formula & space group & system & theory & remark & result \\
\hline
HfZr2O & Cmmm & lattice parameters set to HfTi2O values & AM05 & - & density of states N(E) averaged over approximately EF ± 0.2 eV 0.386 states/eV per atom; mean Fermi velocity ⟨vF⟩ 5.389 10⁵ m/s \\
Sr6AlFeO2 & Fm-3m & -0.5% axial strain in the [111] direction & BEEF-vdW & - & density of states N(E) averaged over approximately EF ± 0.2 eV 1.000 states/eV per atom; spin polarization near EF -87.95 %; largest on-site spin moment 2.816 μ_B \\
YAsS2 & Cm & - & GGA-PBEsol & doubtful & static dielectric constant κ 15.0 \\
Na2CdSiS3Te & Cm & - & GGA-PBEsol & - & average electron effective mass 0.22 m_e \\
GaAl3P3As & P3m1 & - & r²SCAN & - & static dielectric constant κ 10.2 \\
Ta4NbW & C2/m & -0.8% biaxial strain in the (010) plane & r²SCAN & - & distance from niobium to the furthest atom in its first coordination sphere 2.829 Å; relative change in the (010) interplanar spacing 0.811 % \\
ordered KSe0.75S0.25 & P3m1 & - & r²SCAN & - & average electron effective mass 0.55 m_e \\
KNaMgSiS4 & I222 & - & AM05 & - & average high-frequency dielectric constant 4.270; n_avg (long-wavelength limit, mean over directions) 2.066 \\
MnNiGa & I4mm & - & r²SCAN & doubtful; without LO-TO splitting & highest Γ-point phonon frequency 239 cm-1 \\
Ti3Au & P4/mmm & +2% biaxial strain in the (001) plane, other dimensions held & BEEF-vdW & - & lowest optical-branch frequency at the BZ center (negative for an imaginary mode) 91.67 cm-1 \\
ordered Hf0.5Zr0.5Pd2 & Cmmm & - & WC & - & volume per atom 16.6 A^3/atom \\
Pt2CuB & P-3m1 & - & DFT-LDA & - & volume per atom 12.6 A^3/atom \\
ordered In0.25Al0.75Sb & Pmm2 & - & r²SCAN & - & lowest optical-branch frequency at the BZ center (negative for an imaginary mode) 48.60 cm-1; average high-frequency dielectric constant 11.11; n_avg (long-wavelength limit, mean over directions) 3.333 \\
V3CuAg & Cmcm & - & DFT-LDA & doubtful: it includes the strain energy of another functional's geometry & mixing energy relative to V3Ag2 and V3Cu2 in the I4/mmm structure 46.26 meV atom⁻¹ \\
ordered Cd0.125Hg0.5Zn0.375S & R3m & - & r²SCAN+D3(BJ) & doubtful: it includes the strain energy of another functional's geometry & ΔHf -0.59 eV atom⁻¹ \\
TaGaP & P4/nmm & lattice parameters set to TaSiP values & PET-MAD-S 1.6 (machine-learned potential) & - & lowest optical-branch frequency at the BZ center (negative for an imaginary mode) 107.0 cm-1 \\